First-principles data

## α-cristobalite SiO$_{2}$ (101) with silanol number α$_{OH}$ = 4.9 nm⁻² (single silanols), C atom (in C10H28GeO2SbSi2; bonded to 3 H and C; one of 2 alike) of the adsorbed product of the step O-Ge(OEt)3* + Sb(SiMe3)3 → O-Ge(OEt)2(Sb(SiMe3)2)* + SiMe3(OEt) (earlier: Ge(OEt)4 binds at O-H and loses OEt as EtOH), surface coverage 0.61 nm⁻²
PBEsol ΔSCF on r2SCAN+rVV10 geometries results
remark: not checked against measurements; the product may have lower forms; less sure, as electrons probably drifted into a level that the hole pulls down
core-level C 1s binding-energy shift (relative to C bonded to 3 H and C in gaseous Ge(OEt)4): -0.12 eV